The recoil ejection of Pt from the surface of bare Pt(111) (kick 25° from the outward normal at a random open azimuth to the Pt atom, which has 9 Pt-Pt bonds to the surface and is outermost, 0.80 nm² cell at 0 K, one trajectory after a recoil of 10.52 eV) was studied in r2SCAN molecular dynamics, where its vertical rise Δz of Pt at 163.2 fs equals 3.53 Å, its vertical rise Δz of Pt at 206.59 fs equals 4.01 Å and its vertical rise Δz of Pt at 263.84 fs equals 4.50 Å.